Formula  Space group  Case  Functional  Remark  Isotropic hyperfine parameter a for ²⁷Al [MHz]  b(²⁷Al) = (A$_{∥}$ − A$_{iso}$)/2 [MHz]
α-Al2O3  R-3c  interstitial Mo, charge +2, spin 1, about S6 symmetry, nucleus: Al with 6 O at 1.81 to 2.03 Å, 2.88 Å from the atom with the most spin, mean of 6 alike  r2SCAN on HSE06 geometries  the isotropic part lacks core polarization  3.62  0.69
w-aluminium nitride  -  Os incorporated on the Al sublattice (Os$_{Al}$), charge 0, spin 1/2, about Cs symmetry, nucleus: Al with 4 N at 1.85 to 1.89 Å, 3.26 Å from the atom with the most spin, mean of 2 alike  DD-PBE0 on HSE06 geometries  the isotropic part lacks core polarization  31.8  2.16